First-principles data

According to r2SCAN+rVV10, C₇H₅CuN₅O₃ (space group P1̄) has a Pugh's ductility index (B/G) of 2.19, a longitudinal sound velocity of 3.87 km s⁻¹, a transverse elastic wave velocity vt of 2.06 km s⁻¹, a mean sound speed of 2.30 km s⁻¹, a Debye temperature (ΘD) of 315 K and a minimal lattice thermal conductivity (k_min) of 0.94 W/(m·K).
At the DFT (r2SCAN) level, Y5Co2Rh (space group I4/mcm) (remark: metallic, and in good metals electrons carry most of the heat) shows a Pugh's ductility index (B/G) of 5.39, a longitudinal sound velocity of 3.81 km s⁻¹, a transverse elastic wave velocity vt of 1.47 km s⁻¹, a mean sound speed of 1.67 km s⁻¹, a Debye temperature (ΘD) of 174 K and a minimal lattice thermal conductivity (k_min) of 0.46 W/(m·K).
At the DFT (r2SCAN) level, TaMnB₃ (space group Cmcm) (remark: metallic, and in good metals electrons carry most of the heat) shows a Pugh's ductility index (B/G) of 1.22, a longitudinal sound velocity of 7.46 km s⁻¹, a transverse elastic wave velocity vt of 4.67 km s⁻¹, a mean sound speed of 5.15 km s⁻¹, a Debye temperature (ΘD) of 739 K and a minimal lattice thermal conductivity (k_min) of 2.2 W/(m·K).
According to DFT (r2SCAN), ScMnCu₄In₂ (space group P4/mmm) (remark: metallic, and in good metals electrons carry most of the heat) has a Pugh's ductility index (B/G) of 2.25, a longitudinal sound velocity of 4.68 km s⁻¹, a transverse elastic wave velocity vt of 2.47 km s⁻¹, a mean sound speed of 2.77 km s⁻¹, a Debye temperature (ΘD) of 330 K and a minimal lattice thermal conductivity (k_min) of 0.86 W/(m·K).
At the r2SCAN+rVV10 level, GdAgTe₂ (space group P4̄2₁m) shows a Pugh's ductility index (B/G) of 2.03, a longitudinal sound velocity of 3.21 km s⁻¹, a transverse elastic wave velocity vt of 1.75 km s⁻¹, a mean sound speed of 1.95 km s⁻¹, a Debye temperature (ΘD) of 187 K and a minimal lattice thermal conductivity (k_min) of 0.39 W/(m·K).
According to r2SCAN+rVV10, WO(SO4)2 (space group P21/c) has a Pugh's ductility index (B/G) of 1.47, a longitudinal sound velocity of 2.90 km s⁻¹, a transverse elastic wave velocity vt of 1.73 km s⁻¹, a mean sound speed of 1.91 km s⁻¹, a Debye temperature (ΘD) of 240 K and a minimal lattice thermal conductivity (k_min) of 0.63 W/(m·K).
According to DFT (r2SCAN), Ag₃CuF₈ (space group R3̄m) (remark: metallic, and in good metals electrons carry most of the heat) has a Pugh's ductility index (B/G) of 3.90, a longitudinal sound velocity of 4.73 km s⁻¹, a transverse elastic wave velocity vt of 2.07 km s⁻¹, a mean sound speed of 2.34 km s⁻¹, a Debye temperature (ΘD) of 299 K and a minimal lattice thermal conductivity (k_min) of 0.91 W/(m·K).
At the r2SCAN+rVV10 level, C₁₅H₁₂CdN₄O₄ (space group P1̄) shows a Pugh's ductility index (B/G) of 2.18, a longitudinal sound velocity of 4.13 km s⁻¹, a transverse elastic wave velocity vt of 2.21 km s⁻¹, a mean sound speed of 2.46 km s⁻¹, a Debye temperature (ΘD) of 342 K and a minimal lattice thermal conductivity (k_min) of 1.0 W/(m·K).
At the DFT (r2SCAN) level, Y₅ZnS₄ (space group I4/m) (remark: metallic, and in good metals electrons carry most of the heat) shows a Pugh's ductility index (B/G) of 1.60, a longitudinal sound velocity of 5.66 km s⁻¹, a transverse elastic wave velocity vt of 3.31 km s⁻¹, a mean sound speed of 3.67 km s⁻¹, a Debye temperature (ΘD) of 390 K and a minimal lattice thermal conductivity (k_min) of 0.87 W/(m·K).
At the DFT (r2SCAN) level, Sc3SiC3 (space group Cmcm) (remark: metallic, and in good metals electrons carry most of the heat) shows a Pugh's ductility index (B/G) of 1.52, a longitudinal sound velocity of 8.88 km s⁻¹, a transverse elastic wave velocity vt of 5.26 km s⁻¹, a mean sound speed of 5.82 km s⁻¹, a Debye temperature (ΘD) of 733 K and a minimal lattice thermal conductivity (k_min) of 1.9 W/(m·K).
According to r2SCAN+U, RbCrUO₆ (space group P2₁/c) has a Pugh's ductility index (B/G) of 1.92, a longitudinal sound velocity of 3.57 km s⁻¹, a transverse elastic wave velocity vt of 1.98 km s⁻¹, a mean sound speed of 2.21 km s⁻¹, a Debye temperature (ΘD) of 259 K and a minimal lattice thermal conductivity (k_min) of 0.65 W/(m·K).
At the DFT (r2SCAN) level, Mo₂Rh₅Pt (space group Amm2) (remark: metallic, and in good metals electrons carry most of the heat) shows a Pugh's ductility index (B/G) of 2.27, a longitudinal sound velocity of 5.96 km s⁻¹, a transverse elastic wave velocity vt of 3.14 km s⁻¹, a mean sound speed of 3.51 km s⁻¹, a Debye temperature (ΘD) of 432 K and a minimal lattice thermal conductivity (k_min) of 1.2 W/(m·K).